Fe3(PO4)2 (iron(II) phosphate) (P21/c, #14) by DFT-HSE06 => ΔE_f -2.1 eV atom⁻¹
AsTeCl (P-3m1, #164) by r²SCAN+D4 => net spin moment 0.0 μB per atom
Ca4Bi2O (I4/mmm, #139) by r²SCAN+rVV10 => V/N 26 Å³/atom
K4V7SbO20 (Pm, #6) by r²SCAN+U => ΔE_f -2.3 eV atom⁻¹
CaNiSi (Pnma), no spin by DFT-r2SCAN => crystallographic density D_x 4.15 g/cm3, cohesive energy of the solid 4.31 eV atom⁻¹, Fermi-level density of states 0.58 per eV per atom
TiMnIr2 (Fm-3m) by r²SCAN+rVV10 => net spin moment 1.2 μB per atom
ZnIn3AsS4 (P1) by DFT-r2SCAN => crystallographic density D_x 4.40 g/cm3, formation energy with respect to competing phases 26 meV/atom, cohesive energy of the solid 3.30 eV atom⁻¹
NaScP2Se6 (P-31c, #163) by DFT-r2SCAN => net spin moment 0.0 μB per atom
Sc4CoGe (P4/mcc) by DFT-r2SCAN => crystallographic density D_x 4.29 g/cm3, formation energy with respect to competing phases 91 meV/atom, cohesive energy of the solid 4.54 eV atom⁻¹, Fermi-level density of states 0.39 per eV per atom
SrRu2P2 (I4/mmm, #139) by DFT-PBE => ΔE_f -0.9 eV atom⁻¹
FeCoNi2 (P4/mmm) by DFT-r2SCAN => net spin moment 1.5 μB per atom
CeIr6Sb (Fm-3m, #225) by DFT-r2SCAN => net spin moment 0.0 μB per atom
NdYSnS (I41md) by r²SCAN+rVV10 (remark: 4f moments left out) => net spin moment 0.0 μB per atom
NaCuZrSe3 (Cmcm, #63) by DFT-PBE => crystallographic density D_x 5.10 g/cm3, formation energy with respect to competing phases 8 meV/atom, cohesive energy of the solid 4.18 eV atom⁻¹
MgZnB4C4 (P2/m) by DFT-HSE06 => net spin moment 0.0 μB per atom
RbAgHgTe2 (Pnma, #62) by r²SCAN+rVV10 => shear modulus G 15 GPa, Young's modulus of elasticity 40 GPa
Cs2InH3 (P63mc, #186) by DFT-r2SCAN => net spin moment 0.0 μB per atom
Cs2TcF6 (P-3m1, #164) by DFT-r2SCAN => ΔE_f -2.9 eV atom⁻¹
ThPd (Pnma, #62) by DFT-r2SCAN => net spin moment 0.0 μB per atom
RbCrS2 (R-3m, #166), start: HSE06 by spin-polarised G₀W₀@HSE06 => onset of empty d states above E_C in HSE06-based G0W0 0.00 eV
Zr2Be4H3 (P-6m2, #187) by DFT-PBE => V/N 9 Å³/atom
CoMn3S4 (Pm, #6) by DFT-r2SCAN => crystallographic density D_x 3.56 g/cm3, formation energy with respect to competing phases 20 meV/atom, cohesive energy of the solid 4.23 eV atom⁻¹
CsBrCl (I4/mmm, #139) by DFT-r2SCAN => V/N 42 Å³/atom
Na2SnSe2S (Cc, #9) by DFT-HSE06 => calculated band-gap energy 2.2 eV